Computed values

Crystal, Symmetry, Functional, V/N [Å³ per atom]
Tl2TiBr6, P4/mnc, r²SCAN+rVV10, 30
orthorhombic Ag2TiSe3 (silver titanium selenide), Cmm2, HSE06+D3, 20
monoclinic TaNCl2, P21/m, r²SCAN+rVV10, 24
trigonal Pb2(BO3)I, P321, r2SCAN meta-GGA, 23
tetragonal Li2ScAlO4 (lithium scandium aluminum oxide), I-4m2, r2SCAN meta-GGA, 9
monoclinic MnThI6 (manganese thorium iodide), C2, r²SCAN+U+rVV10, 41
hexagonal RaPtO3 (radium platinum oxide), P63mc, r2SCAN meta-GGA, 16
tetragonal NiMnF4 (nickel manganese fluoride), I4/mcm, r²SCAN+U, 11